According to r2SCAN+rVV10, a Cl atom (bonded to Sn; Cl-Sn 2.34 Å; one of 2 alike) of intact adsorbed SnCl4 on non-crystalline Al2O3 carrying 7.2 OH per nm² of surface (coverage 0.90 per nm²) (remark: one small patch, and a learned potential made the glass; the surface is metastable, as it has a lower form) has a z − z(top heavy atom of the adsorbate-free surface) of 2.3 Å.